First-principles data

Cs2BaCd2Te4 (space group C2/m), (010) surface, 4.7 Å film by DFT-r2SCAN -> ionization energy 4.40 eV